{"formula": "YSc3(BO3)4", "sg": "R32", "xc": "G₀W₀@r2SCAN (with r2SCAN's spin-orbit coupling added)", "minimum vertical band gap from one-shot GW with spin-orbit coupling [eV]": 8.10, "theoretical difference between the direct and fundamental band gaps (G0W0+SOC) [eV]": 0.22}